r²SCAN gives TaVIr6Al4 [I4/mmm] a density of 14.89 g/cm³, a mean distance to the nearest neighbour of 2.601 Å, a lattice constant a of 4.088 Å, a lattice constant c of 19.93 Å, a mean distance from Ta to its 12 nearest neighbours of 2.799 Å and a mean distance from V to its 12 nearest neighbours of 2.799 Å.